First-principles data

According to HSE06, the point defect Si_P in InP (net charge -1 e) has a d(Si–In) for the 4 closest In atoms of 2.54 Å and a Si–In stretching force constant for the 4 nearest In neighbors of 7.5 eV/Å².